Simulation summary

At the r2SCAN+rVV10 level, Tl$_4$GeTe$_3$ (#9) shows a compression modulus of 25 GPa.